crystal, symmetry, method, remark, E_form [eV/atom]
SnSi2CGe2, I-4m2, rev-vdW-DF2, doubtful: it includes the strain energy of another functional's geometry, 0.43
LiMgP, P-62m, r2SCAN, doubtful: it includes the strain energy of another functional's geometry, -0.80